First-principles data

## monoclinic Sb2As3Se9 in #14
r2SCAN+rVV10, harmonic results
frequency of the lowest-lying optic mode at the Brillouin-zone centre (r²SCAN, imaginary taken as negative): 16 cm⁻¹
r2SCAN frequency of the highest-lying Γ phonon before the LO-TO correction: 323 cm⁻¹
minimum r2SCAN phonon frequency at cell-doubling zone-boundary points (negative if imaginary): 10 cm⁻¹
largest imaginary phonon frequency (r2SCAN, given as negative, 0 if none): 0 cm⁻¹
phonon cutoff frequency from r2SCAN: 325 cm⁻¹
mode-averaged phonon frequency ω_avg from the r2SCAN meta-GGA: 136 cm⁻¹

## rhombohedral PbLa3O6 in #148, element: Pb
r2SCAN, harmonic results
frequency of the lowest-lying optic mode at the Brillouin-zone centre (r²SCAN, imaginary taken as negative): 52 cm⁻¹
r2SCAN frequency of the highest-lying Γ phonon before the LO-TO correction: 516 cm⁻¹
minimum r2SCAN phonon frequency at cell-doubling zone-boundary points (negative if imaginary): 39 cm⁻¹
largest imaginary phonon frequency (r2SCAN, given as negative, 0 if none): 0 cm⁻¹
phonon cutoff frequency from r2SCAN: 553 cm⁻¹
mode-averaged phonon frequency ω_avg from the r2SCAN meta-GGA: 248 cm⁻¹